- orthorhombic Y2HfS5 in Pnma, orthorhombic: HSE06 hybrid DFT computed band gap 2.03 eV
- Ti4GeSi7 in I212121, (101) surface: r2SCAN meta-GGA surface energy 1.92 J/m2
- CdInCrS4 in Imma: derived from Berry phases for the Born charges (r²SCAN) mean Born charge of In 3.37 e
- monoclinic Ga5As3Te3 in Cm, monoclinic, temperature: 300: Boltzmann equation in r²SCAN+rVV10 mean lattice thermal conductivity at 300 K by the Boltzmann equation in r2SCAN 8.06 W/(m K), lattice thermal conductivity in its worst direction at 300 K by the Boltzmann equation in r2SCAN 7.31 W/(m K), ratio of the best direction's lattice thermal conductivity to the worst's at 300 K by the Boltzmann equation in r2SCAN 1.20, mean width of the phonons, as a share of their frequency, in r2SCAN with dispersion forces at 300 K 0.7 %, share of the lattice thermal conductivity that is tunnelling between modes in r2SCAN with dispersion forces at 300 K 0.87 %